Computed values

formula, system, functional, remark, log10 of the rate constant in s⁻¹ (200 °C), log10 of the rate constant in s⁻¹ (300 °C), log10 of the rate constant in s⁻¹ (400 °C)
O out-diffusion at the Al-terminated γ-TiAl(110) surface, "indices of the four-atom cell, the most weakly bound atom of an adsorbed layer of 10.2 O atoms/nm² (7 per cell), with the others left on the surface, from its most stable site up to 2.15 Å deep to that on the surface", RPBE + harmonic transition-state theory on rescaled rev-vdW-DF2 geometries and vibrations, "not checked against measurements; metastable, as a structure with another adatom moved lies lower; a lower minimum on the inner side makes the barrier from there higher; the saddle leads to a state with another adatom moved", 7.0, 8.0, 8.8
migration of atomic sulfur out toward the stepped (211) face of rhodium, "S coverage 1.4 nm⁻², lowest-energy subsurface site (depth ≤ 2.15 Å) → lowest-energy adsorption site", RPBE + harmonic transition-state theory on rescaled rev-vdW-DF2 geometries and vibrations, "not checked against measurements; a host atom moved far off its site; rough, as the saddle is mainly a motion of other atoms; the saddle leads to a state with a displaced host atom", 10.9, 11.2, 11.5